When P21/c-phase ZrO<sub>2</sub> doped with molybdenum (6.25% of cation sites), charge-balanced by cation vacancies (3.12% of cation sites) (zero stress, one Zr<sub>29</sub>Mo<sub>2</sub>O<sub>64</sub> special quasirandom structure (SQS)) is calculated with DFT-PBEsol, the ε<sub>r</sub>^S (static, mean) is 21.7, the minimum principal value of the static relative permittivity tensor at fixed strain is 18.5, the intermediate principal static κ at fixed strain is 22.9 and the maximum principal value of the clamped static dielectric tensor (constant strain) is 23.8. We ran DFT-r2SCAN on t-phase Hf<sub>0.5</sub>Zr<sub>0.5</sub>O<sub>2</sub> (P42/nmc) with 12.5% Y (cation-site basis) and 3.12% compensating O vacancies (O-site basis) (coherent with the (001) plane of the polar phase at -2% biaxial strain, in its own most stable orientation, one SQS supercell (Hf<sub>14</sub>Zr<sub>14</sub>Y<sub>4</sub>O<sub>62</sub>)) (remark: the same calculation in r2SCAN+rVV10 missed its lab check; the tetragonal cell is distorted, and is tetragonal only on average) and found that its ε<sub>r</sub>^S (static, mean) is 30.3, its total (electronic + ionic) out-of-plane dielectric constant at fixed strain, with the fourfold axis normal to the film is 23.3, its minimum principal value of the static relative permittivity tensor at fixed strain is 23.1, its intermediate principal static κ at fixed strain is 32.2 and its maximum principal value of the clamped static dielectric tensor (constant strain) is 35.4. We ran DFT-PBEsol on La-doped polar orthorhombic ZrO<sub>2</sub> (Pca2₁) with La on 12.5% of cation sites and charge-compensating vacancies on 3.12% of O sites ((001) film, +2% biaxial strain, one Zr<sub>28</sub>La<sub>4</sub>O<sub>62</sub> SQS) (remark: not checked against measurements; the polar phase is strongly distorted) and found that its ε<sub>r</sub>^S (static, mean) is 38.9, its static dielectric constant perpendicular to the film plane at constant strain is 50.6, its one third of the trace of the optical dielectric tensor is 5.35, its κ along the long axis a (static, fixed strain) is 26.1, its ε<sub>22</sub>(0), electronic plus ionic, at fixed strain is 39.9 and its static dielectric constant along the polar c axis at fixed strain is 50.6. When a rutile TiO<sub>2</sub>/SiO<sub>2</sub> (100) superlattice (7/1 periodicity in cation planes, lattice fixed at its zero-stress parameters, space group P2/m, directions as in ideal rutile, single domain at T = 0 K) is calculated with r2SCAN+rVV10 with PBEsol's Born charges and ε∞ (remark: this method missed its lab check; undoped rutile TiO2 comes out much too soft), the avg. static dielectric constant κ is 122, the static k value (out of plane) is 78.2, the total (electronic + ionic) dielectric constant along a is 78.3, the static relative permittivity along the b axis is 88.5 and the static ε<sub>r</sub> along c is 199. When strontium-doped ZrO<sub>2</sub>, monoclinic P21/c polymorph, 9.38% cation-site substitution, 4.69% of O sites vacant as compensation (zero stress, one Zr<sub>29</sub>Sr<sub>3</sub>O<sub>61</sub> special quasirandom structure (SQS)) is calculated with DFT-PBEsol, the ε<sub>r</sub>^S (static, mean) is 20.6, the minimum principal value of the static relative permittivity tensor at fixed strain is 17.8, the intermediate principal static κ at fixed strain is 21.3 and the maximum principal value of the clamped static dielectric tensor (constant strain) is 22.6. When monoclinic HfO<sub>2</sub> (P21/c) missing 3.12% of its O atoms, with the resulting vacancies uncompensated (lattice-matched to the (111) plane of the polar phase at 0% biaxial strain, in its own lowest-energy orientation, Hf<sub>32</sub>O<sub>62</sub> supercell) is calculated with DFT-PBEsol (remark: not checked against measurements; the monoclinic phase is strongly distorted), the ε<sub>r</sub>^S (static, mean) is 24.4, the low-frequency clamped dielectric constant normal to the film, long axis at about 55° and twofold axis at about 55° to the normal, normal within its acute angle is 20.8, the one third of the trace of the optical dielectric tensor is 5.45, the minimum principal value of the static relative permittivity tensor at fixed strain is 16.2, the intermediate principal static κ at fixed strain is 22.9 and the maximum principal value of the clamped static dielectric tensor (constant strain) is 34.2. We ran DFT-r2SCAN on the tetragonal (P42/nmc) phase of ZrO<sub>2</sub> with cation-site Al on 12.5% of cation sites and anion-site F on 6.25% of anion sites (zero stress, one Zr<sub>28</sub>Al<sub>4</sub>O<sub>60</sub>F<sub>4</sub> special quasirandom structure (SQS)) (remark: the same calculation in r2SCAN+rVV10 missed its lab check; the tetragonal cell is distorted, and is tetragonal only on average) and found that its ε<sub>r</sub>^S (static, mean) is 37.7, its minimum principal value of the static relative permittivity tensor at fixed strain is 18.5, its intermediate principal static κ at fixed strain is 42.1 and its maximum principal value of the clamped static dielectric tensor (constant strain) is 52.3. When Ruddlesden-Popper Ba3Hf2O7 ((001) film at 0% biaxial strain, space group I4/mmm, the ideal Ruddlesden-Popper cell's axes a ≤ b, single domain at 0 K and fixed strain) is calculated with r2SCAN+rVV10 with PBEsol's Born charges and ε∞ (remark: not checked against measurements), the avg. static dielectric constant κ is 28.0, the out-of-plane static κ is 20.8, the total (electronic + ionic) dielectric constant along a is 31.6, the static relative permittivity along the b axis is 31.6 and the static ε<sub>r</sub> along c is 20.8.